compound  symmetry  functional  d_min(Al–first shell) [angstrom]  maximum distance from Al to its first-shell neighbors [angstrom]
monoclinic ordered Al0.25In0.5Ga0.25N  Cm, no. 8  GGA-PBE  1.887  1.986